Calculated properties

According to r²SCAN+rVV10, a surface Co atom (bonded to 7 Si, and to C of the adsorbate; 0.5 Å below the adsorbate-free surface's top heavy atom) beside reacted hexafluorobutadiene (split into C4F5 (on Co and Si) and F (on Si)) on pristine CoSi2(111) terminated by a complete Si–Co–Si triple layer (at a coverage of 0.91/nm²) (remark: other products may be lower) has a minimum bond distance r_min(Co–Si) of 2.28 Å, a length of the longest cobalt–silicon bond of 2.40 Å and a cobalt–carbon bond distance to the adsorbate of 2.00 Å.